Calculated properties

Task: estimate the HSE06 on r2SCAN geometries result for an In atom (neighbours O at 2.08, 2.08, 2.21, 2.24, 2.32 and 2.45 Å; nearest metal Zn at 2.96 Å; 7.18 Å from the defect) at an O vacancy holding one H (charge 0; as H on metal; the missing O was bonded to 2 Ga and 1 Zn; nearest metals Ga at 1.5 Å, Zn at 2.0 Å, In at 3.0 Å, Zn at 3.2 Å and Zn at 3.3 Å) in amorphous 1:1:2 indium-gallium-zinc oxide (remark: a learned potential made the glass; this form is never the stable one in HSE06).
Answer: atomic s spin population ρs in the PAW sphere 0.002 electrons, p-projected spin density integrated over the atomic PAW sphere 0.001 electrons and d-projected spin population within the atomic PAW sphere 0.001 electrons

Q: What does HSE06 on r2SCAN geometries give for an In atom (neighbours O at 2.10, 2.14, 2.15, 2.19 and 2.28 Å; nearest metal Zn at 2.96 Å; 5.27 Å from the defect) at an O vacancy holding one H (charge 0; as H on metal; the missing O was bonded to 3 In and 1 Zn; nearest metals Zn at 1.8 Å, In at 2.2 Å, In at 2.4 Å, In at 2.6 Å and Zn at 3.0 Å) in amorphous InGaZnO4 (remark: a learned potential made the glass; it may ionize in a larger cell; this form is never the stable one in HSE06)?
A: The atomic s spin population ρs in the PAW sphere is 0.003 electrons, the p-projected spin density integrated over the atomic PAW sphere is 0.001 electrons and the d-projected spin population within the atomic PAW sphere is 0.000 electrons.

Q: What does r2SCAN give for an O atom (neighbours Ga at 1.87 Å (which has 4 O), Ga at 1.91 Å (4 O), Zn at 1.94 Å (4 O); 2.72 Å from the defect) at an O vacancy holding one H (charge 0; as H on metal; the missing O was bonded to 2 Ga and 1 Zn; nearest metals Ga at 1.6 Å, Zn at 1.8 Å, Ga at 3.0 Å, Zn at 3.3 Å and Ga at 3.4 Å) in amorphous Ga-Zn mixed oxide with a molar Ga-to-Zn ratio of 2:1 (remark: a learned potential made the glass; this form is never the stable one in HSE06)?
A: The atomic s spin population ρs in the PAW sphere is 0.013 electrons and the p-projected spin density integrated over the atomic PAW sphere is 0.071 electrons.

Task: estimate the HSE06 on r2SCAN geometries result for an O atom (neighbours Ga at 1.84 Å (which has 3 O), Ga at 1.93 Å (5 O), In at 2.10 Å (6 O); 4.67 Å from the defect) at an O vacancy holding one H (charge 0; as H on metal; the missing O was bonded to 1 In and 2 Ga; nearest metals Ga at 1.8 Å, In at 2.2 Å, Ga at 2.3 Å, Ga at 3.3 Å and Ga at 3.7 Å) in amorphous In-Ga mixed oxide with a molar In-to-Ga ratio of 1:2 (remark: a learned potential made the glass; this form is never the stable one in HSE06).
Answer: atomic s spin population ρs in the PAW sphere 0.006 electrons and p-projected spin density integrated over the atomic PAW sphere 0.069 electrons